First-principles data

1. C14H8ClCuN4 (P2/c): r²SCAN+rVV10 E_form -0.01 eV per atom
2. SrPdRuO6 (P312): r²SCAN computed VBM–CBM gap 0.00 eV